orthorhombic niobium mercury aluminum carbide Nb4HgAlC2 (Amm2)
functional: SOGGA
density of states within about 0.4 eV of the Fermi energy: 0.413 states/eV per atom

MgCd3Se4 (P3m1), neutral Cd vacancy (site 2 of 3), 32-atom cell
functional: r²SCAN
remark: doubtful: the moment doesn't fit the electron count, so bands are partly filled on this k-mesh
total spin moment ms of the cell: 1.557 Bohr magnetons
largest atomic spin magnetic moment: 0.348 Bohr magnetons

cubic indium nitride InN (F-43m), Ga_{In} center, 1-in-16 replacement
functional: r²SCAN
theoretical energy gap between occupied and unoccupied states: 0.000 eV

orthorhombic scandium sulfide Sc3S4 (Cmmm)
functional: LDA
density of states within about 0.4 eV of the Fermi energy: 0.289 states/eV per atom